AuLiZn2 in Fm-3m, on the lattice of AuScZn2 / DFT-PBE / DOS within ~0.2 eV of E_F 0.277 states/eV per atom / Fermi velocity averaged over the Fermi surface 11.89 10⁵ m/s / Voigt–Reuss–Hill shear modulus 17.92 GPa / Young's modulus E in the Hill approximation 47.93 GPa / elastic tensor component C11 53.55 GPa / elastic tensor component C12 46.88 GPa